First-principles data

| Formula | Symmetry | Case | Method | Remark | Result |
|---|---|---|---|---|---|
| Sn diffusion in bulk Mo | - | - | r2SCAN meta-GGA | this method missed its lab check | energy of the substitutional Sn above the most stable state of Sn there 0.00 eV; energy of the pair of substitutional Sn and a vacancy on Mo sites above the most stable state of Sn there 2.40 eV |
| shorted capacitor of tetragonal (P4mm) BaTiO3 (001) on SrO-ended SrRuO3(001) and under TiN(001) | - | 17 cation planes thick, ending in TiO2, cubic perovskite SrRuO3 and rock-salt TiN strained to fit the film, abrupt single-domain model, polarized away from the top interface, at the interface that the polarization points away from | r2SCAN+rVV10 | not checked against measurements; the top electrode is strained by up to 6.1% | areal density of contacts from the film's O to the electrode's Ti 12.7 per nm²; shortest length of contacts from the film's O to the electrode's Ti 2.01 Å; mean length of contacts from the film's O to the electrode's Ti 2.03 Å; areal density of contacts from the film's Ti to the electrode's N 6.4 per nm²; shortest length of contacts from the film's Ti to the electrode's N 2.15 Å; mean length of contacts from the film's Ti to the electrode's N 2.15 Å |
| zinc-blende InP | F-43m | Cr on In's site, in its lowest form at each charge | r2SCAN meta-GGA | - | lowest principal value of the elastic dipole (positive if it expands the crystal) (charge -1, Fermi level at the valence band top) -6.9 eV; middle principal value of the elastic dipole (positive if it expands the crystal) (charge -1, Fermi level at the valence band top) -2.7 eV; highest principal value of the elastic dipole (positive if it expands the crystal) (charge -1, Fermi level at the valence band top) -2.7 eV |
| diamond cubic Si | Fd-3m | S on Si's site next to Te on Si's site, charge +1, spin 1/2, about Cs symmetry, nucleus: Si with 4 Si at 2.35 to 2.36 Å, 3.85 Å from the atom with the most spin, mean of 2 alike | r2SCAN on HSE06 geometries | probably depends on the cell's size; sensitive to the k-mesh | net spin on the atom (in its Voronoi cell) 0.009 electrons |
| GaP(110) (clean surface) | - | reaction In(CH3)3(g) → In(CH3)2* + CH3* (dissociative adsorption; In(CH3)2 goes to the P atom and CH3 to the Ga atom) at two bonded surface atoms (bare Ga and bare P), 1.25 nm² supercell | r2SCAN+rVV10 | this method missed its lab check on barriers; a lower path may exist; no saddle was found | activation barrier (from the start of the path) 0.00 eV |
| 4H-SiC | P6₃mc | copper replacing silicon (Cu(Si)), 4H polytype, charge -3, on the Si site with 4 C at 1.89 to 1.90 Å, atom: Si with 4 C at 1.80 to 1.91 Å, 3.0 Å from the defect | r2SCAN ΔSCF | such values missed their lab check; the frozen core may make Si's shifts 10 to 20% too large | core-level Si 2p binding-energy shift (relative to the same site in the perfect crystal) -1.46 eV; core-level Si 2p binding-energy shift (relative to the mean over Si's sites in the perfect crystal) -1.44 eV; initial-state part of the Si 2p shift (relative to the same site in the perfect crystal) -1.43 eV; final-state (screening) part of the Si 2p shift (relative to the same site in the perfect crystal) -0.03 eV |
| reaction Cu(Me-amd)* → Cu(CH3NC(CH2)NCH3)* + H* on Al/Cu-terminated θ-CuAl2(101) | - | Me-amd: N,N'-dimethylacetamidinate | harmonic transition-state theory on r2SCAN+rVV10//rev-vdW-DF2 | the same calculation in rev-vdW-DF2 missed its lab check on barriers | log10 of the forward rate constant in s⁻¹ (200 °C) -3.3; log10 of the forward rate constant in s⁻¹ (300 °C) -0.7; log10 of the forward rate constant in s⁻¹ (400 °C) 1.1; log10 of the backward rate constant in s⁻¹ (300 °C, per site at unit coverages) 6.0; log10 of the reaction probability per collision from the gas (300 °C) 0.0 |
| the aqueous equilibrium [Zr(OH)2(H2O)6]²⁺ + C2H4O3 ⇌ [Zr(C2H3O3)(OH)(H2O)5]²⁺ + 2 H2O | - | ligand, in any protonation state: glycolate | ωB97M-V/SMD//B3LYP-D4 with no outer waters | not checked against measurements, and ωB97M-V/SMD's mean absolute error on binding constants is 9.3 log units | log10 of the equilibrium constant at 25 °C 5.1; standard Gibbs energy of reaction at 25 °C -29.0 kJ/mol |
| bixbyite In₂O₃ | - | hydrogen–carbon defect pair (Hᵢ–C(O)), charge 0, spin 1/2, about C1 symmetry, nucleus: O with 4 In at 2.15 to 2.24 Å, 2.94 Å from the atom with the most spin | PBEsol on HSE06 geometries | this charge is never the stable one | isotropic ¹⁷O hyperfine coupling a -31.5 MHz; axial ¹⁷O hyperfine coupling b (A∥ = a + 2b) -15.7 MHz; quadrupole coupling eQVzz/h of ¹⁷O -1.33 MHz; net spin on the atom (in its Voronoi cell) 0.101 electrons |
| amorphous InGaO_x (In/Ga = 2/1) | - | O atom (neighbours In at 2.04 Å (which has 4 O), In at 2.14 Å (6 O), In at 2.22 Å (6 O)), no defects, quench no. 6, restructured to lower energy, spectral broadening 1 eV, energy calibration based on the experimental peak position of ZnO | r2SCAN with a full core hole | such values missed their lab check; a learned potential made the glass | onset of the O K-edge absorption (where the cross-section reaches 0.25 Mb) 530.90 eV; centroid of the O K-edge absorption (over 528 to 548 eV) 538.22 eV; peak energy of the O K-edge absorption (1st of 3 peaks) 532.6 eV; peak energy of the O K-edge absorption (2nd of 3 peaks) 539.0 eV; peak energy of the O K-edge absorption (3rd of 3 peaks) 544.5 eV |
| a parallel bilayer of WSi2N4 sliding from AbBcBbA BcCaCcB to AbBcBbA CaAbAaC stacking | - | at +4% biaxial strain, sites lettered from the bottom, anions in capitals | optB86b-vdW | not checked against measurements | lattice constant (fixed at the lone layer's with this strain) 3.025 Å; change in the electrostatic potential step (vacuum above minus below) -443.6 mV; switchable 2D polarization (half the magnitude of the change in the vertical dipole per area) 1.964 pC/m; peak interlayer shear stress 603 MPa; 2D elastic constant C11 of one layer 429.4 N/m; 2D elastic constant C12 of one layer 90.0 N/m |
| O-precovered Rh(211) (7.5 O per nm²) with adsorbed RhCl(CO)₂ | - | surface cell area 1.07 nm² | optB88-vdW//rev-vdW-DF2 | the same calculation in rev-vdW-DF2 missed its lab check on clean surfaces; the layer rearranges into a higher form than its reference, and a lower one may exist | adsorption energy (negative if bound) -2.74 eV |
| short-circuited Rh(111)/Hf₀.₅Zr₀.₅O₂(111)/Rh(111) capacitor with the film in the ferroelectric Pca2_1 phase | - | 6 cation planes thick, ordered alloy, fcc Rh strained to fit the film, abrupt single-domain model, polarization counted from cubic fluorite, with 1/2 O added and 1/2 H added for each outermost cation at its top interface, polarized away from the top interface | TASK on r2SCAN+rVV10 geometries | not checked against measurements | out-of-plane electric field in the film (negative if it opposes the polarization) -0.5 MV/cm |
| bare rutile GeO2(110) | - | ordered monolayer of the carboxylic acid C7H6O2 (R-COOH → RCOO* + H*, R = phenyl, H* on a surface anion), 4.2 molecules per nm², 3 per cell | optB88-vdW on rev-vdW-DF2 geometries | not checked against measurements; sensitive to the slab's thickness | reaction energy per molecule (from the uncoated surface and the gas, negative if favourable) -2.26 eV |
| a single Sn adatom at an A step (with a square microfacet) of Cu(111) | - | - | RPBE | the same calculation in r2SCAN+rVV10 missed its lab check on metal adatoms | adsorption energy at the step's foot, from the free atom (negative if bound) -3.565 eV |
| low-cristobalite SiO₂(101) covered with OCH₃ at an areal density of 4.9 nm⁻² | - | C atom (in CH3; bonded to 3 H, and to C of the surface) of reacted GaMe3 (split into C2H6Ga (on O) and C2H6 (with CH3 from the slab, with no bond to the surface)), areal coverage of 0.61 per square nanometer | PBEsol ΔSCF on r2SCAN+rVV10 geometries | not checked against measurements; other products may be lower | core-level C 1s binding-energy shift (relative to C bonded to 3 H and Ga in gaseous GaMe3) -0.32 eV |
| reaction of SiCl₃F with HF to form SiCl₂F₂ and HCl in the gas phase | - | - | r2SCAN-D4//ωB97X-D3(BJ) | the same calculation in ωB97M-V missed its lab check on activation energies | activation enthalpy at 298 K (from separated reactants, singlet path) 99.9 kJ/mol |
| hydroxylated monoclinic HfO2(001), with 7.6 bridging OH per nm² | - | those unreacted O-H bonds that were held in place (3 per cell) around the step O-H* + O-MoO2Cl* → (O)2MoO2* + HCl (earlier: MoO2Cl2 binds at O-H and loses Cl as HCl), 1.1 nm² cell | finite-field PBEsol | not checked against measurements; the product may have lower forms; each bond is taken as a local mode | summed infrared intensity of their stretches (after the step, field normal to the surface) 23 km/mol |
| beta-Ga2O3 | C2/m | Li on Ga's site next to Sn on Ga's site, charge 0, spin 1/2, on the Ga site with 6 O at a mean 2.00 Å and the Ga site with 6 O at a mean 2.00 Å, about C1 symmetry, nucleus: Ga with 6 O at 1.93 to 2.05 Å, 2.05 Å from the atom with the most spin | r2SCAN on HSE06 geometries | the isotropic part lacks core polarization; in a test radical the isotropic part was over 25% off the all-electron value | isotropic ⁶⁹Ga hyperfine coupling a -45.9 MHz; axial ⁶⁹Ga hyperfine coupling b (A∥ = a + 2b) -0.71 MHz |
| amorphous InZnO_x (In/Zn = 2/1) | - | In atom (neighbours O at 2.05, 2.12, 2.15 and 2.22 Å; H at 1.89 Å; nearest metal In at 3.13 Å; 1.89 Å from the defect) at an O vacancy holding one H (charge +1; as H on metal; the missing O was bonded to 3 In and 1 Zn; nearest metals In at 2.0 Å, Zn at 2.2 Å, In at 2.2 Å, In at 2.7 Å and Zn at 3.3 Å) | HSE06 ΔSCF on r2SCAN geometries | not checked against measurements; a learned potential made the glass; without the cell's charged background, about 0.2 eV higher per unit of positive charge | core-level In 3d binding-energy shift (relative to its element's mean in the defect-free film) 0.14 eV |
| amorphous InGaZnO_x (In/Ga/Zn molar ratio 1/4/1) | - | O atom (of a hydroxyl; neighbours Ga at 1.91 Å (which has 4 O), Ga at 1.93 Å (5 O); H at 0.983 Å; 0.98 Å from the defect) at interstitial H (charge +1; as a hydroxyl; nearest metals Ga at 2.4 Å, Ga at 2.4 Å, Ga at 2.8 Å, Zn at 2.9 Å and Ga at 3.0 Å) | LAK ΔSCF on r2SCAN geometries | a learned potential made the glass; without the cell's charged background, about 0.2 eV higher per unit of positive charge | core-level O 1s binding-energy shift (relative to its element's mean in the defect-free film) 1.95 eV |
| In atom dissolved interstitially in amorphous W₆₄B₂₀N₁₆ | - | largest-void insertion with ionic relaxation, mean of the per-site values | PBEsol on r2SCAN geometries | not checked against measurements; a learned potential made the glass | solution energy (against bulk In) 2.18 eV |
| monolayer GaSe on a polar monolayer of α-In2Se3-type Al2Se3 | - | 1×1 on 1×1 cells, the polar layer strained to fit, the polar layer's dipole away from GaSe, which lies on its sixfold side | r2SCAN+rVV10 | not checked against measurements | valence band edge of GaSe relative to the vacuum below the polar layer -4.015 eV |
| amorphous In-Ga oxide (In:Ga = 1:1) | - | O atom (bonded to 2 In and 1 Ga; 3.18 Å from the defect) at interstitial H (charge -1; as H on metal; nearest metals In at 1.7 Å, Ga at 2.7 Å, In at 2.8 Å, Ga at 2.8 Å and Ga at 3.4 Å) | LAK on r2SCAN geometries | such values missed their lab check; a learned potential made the glass; usually not the lowest form at this charge | quadrupole coupling C_Q of ¹⁷O 5.39 MHz |